Calculated properties

When a Cl atom (in Cl4H2NSi2; bonded to Si; Cl-Si 2.05 Å) of the adsorbed product of the step O-Si(SiCl3)Cl2* + NH3 → O-Si(SiCl3)Cl(NH2)* + HCl (earlier: Si2Cl6 binds at O-H and loses Cl as HCl; SiCl3 = trichlorosilyl) on silanol-terminated SiO2 (α-cristobalite, (101) face) with 4.9 single ≡Si–OH sites per nm² (coverage 0.61 per nm²) is calculated with r2SCAN+rVV10 (remark: the product may have lower forms), the height above the adsorbate-free surface's top heavy atom is 2.4 Å. When the gas-phase dipolar dissociation e⁻ + RuCl2(NH2) → RuCl2⁻ + NH2⁺ + e⁻ is calculated with ωB97M-V//ωB97X-D3(BJ) (remark: not checked against measurements), the thermochemical threshold energy at 0 K is 10.54 eV.